Simulation summary

r²SCAN run on Cu (Fm-3m, no. 225), (100) cleavage with Mo replacing Cu atoms at the fracture plane, 3.92 Mo atoms/nm² (1 per 4 primitive surface cells), charge-neutral supercell, cleaved between atomic layers 1.79 Å apart (remark: this method missed its lab check) finished: change in relaxed cleavage energy per molybdenum atom (energy of segregation from the crystal to the cleaved surface, negative means embrittlement) = 0.31 eV, relative change in relaxed work of separation with respect to the pure crystal = 5.6 %
RPBE on rescaled r2SCAN geometries run on CoSi2 (Fm-3m), cleavage through a sheet of Mo on Co sites in the (111) plane, fluorite-type structure, 2.05 Mo per nm² or 1 per 4 primitive cells of the plane, neutral cell, cut between atomic planes 1.53 Å apart, with Si outermost on both sides (remark: not checked against measurements) finished: change in relaxed cleavage energy per molybdenum atom (energy of segregation from the crystal to the cleaved surface, negative means embrittlement) = -0.73 eV, relative change in relaxed work of separation with respect to the pure crystal = -8.8 %, ideal work of separation to form two relaxed surfaces = 2.39 J/m²